Calculated properties

formula; system; functional; remark; shift of the Fermi level relative to the conduction band edge due to spin-orbit coupling (rigid-band undoped host, same electron count) [eV]
InAlP2 (P-4m2) with Te replacing 3.12% of the P atoms, i.e. 6.8×10²⁰ Te atoms per cm³; ordered alloy, periodic array of neutral dopants, at the undoped r2SCAN lattice; DFT-r2SCAN; not checked against measurements; 0.024
anatase-phase TiO2 (space group I41/amd) with 3.12% of the Ti atoms replaced by Sb (9.1×10²⁰ cm⁻³); periodic array of neutral dopants, at the undoped r2SCAN lattice; DFT-r2SCAN; not checked against measurements; 0.000